Computed values

Q: What does DFT (PBEsol) give for GaY2ScN4 (space group R-3m, No. 166)?
A: The mean atomic volume is 12.3 Å³/atom.

Task: estimate the DFT (LDA) result for zinc-blende aluminium phosphide.
Answer: mean atomic volume 20.1 Å³/atom